Simulation summary

According to DFT (r2SCAN), TaMg2LaO6 (P42/n, tetragonal) has a static dielectric constant of 26.6.
According to hybrid DFT (HSE06), IrZn2TlSe4 (P-3m1, trigonal) has a formation energy of -0.64 eV/atom.
At the DFT (r2SCAN) level, Al4La3SrO12 (R-3m, rhombohedral) shows a density of 6.13 g/cm³, an energy above competing phases of 22 meV/atom, a cohesive energy of 6.53 eV/atom and a states at Fermi level of 0.40 per eV per atom.
At the LAK level, Be4Mg3CaSi8P16 (P1, triclinic) shows a density of 2.33 g/cm³ and an energy above competing phases of 99 meV/atom.
According to hybrid DFT (HSE06), WO3 (Cc, monoclinic) has a calculated band gap of 4.23 eV. When WO3 (P21/c) is measured, the band gap is 2.7 eV.
At the DFT (r2SCAN) level, Te2O5 (P21, monoclinic) shows a density of 5.58 g/cm³, an energy above competing phases of -7 meV/atom and a cohesive energy of 3.68 eV/atom. When it is measured, the density is 5.69 g/cm³.
At the DFT (r2SCAN) level, the (20-1) surface of Cs5Rb10Cu15SbO4(AsO4)9 (Cm) (remark: may be polar) shows a surface energy of 0.55 J/m2.
At the DFT (r2SCAN) level, alpha-ThSi2-type LaGe2 shows a formation energy of -0.75 eV/atom.
According to DFT (r2SCAN), BaWS4 (Pnma) has an electronic permittivity by r2SCAN of 5.25.
According to DFT (r2SCAN), Mo6V3AlS18 (P63/mmc, hexagonal) (remark: the magnetic order is undecided) has a largest atomic moment of 0.49 μB, a magnetisation of 0.00 T and a lead of parallel spins over the best other order of -2 meV per magnetic atom.
At the DFT (r2SCAN) level, BaSc2Se4 (Cmcm) shows a volume of 26.0 Å³/atom.
According to optB86b-vdW, Hf3Te2 (I4/mmm) has a volume of 24.4 Å³/atom.